First-principles data

PBEsol predicts that the (010) surface of orthorhombic SnGeO4 (space group Cmmm) (6.6 Å film) has a conduction band minimum below the vacuum level of 6.38 eV. Experiment gives the (110) surface of GaAs (F-43m) an electron affinity of 4.07 eV (single crystal, (110) face, photoelectric threshold minus gap). LDA gives the (110) surface of GaAs (8.1 Å film) a conduction band minimum below the vacuum level of 4.27 eV. WC gives a sheet of Ge2SSe (space group P21/m) (3 layers) a conduction band minimum below the vacuum level of 3.69 eV. r²SCAN predicts that the (110) surface of zinc-blende MgTe (4.6 Å film) has a surface energy per unit area of 0.33 J/m².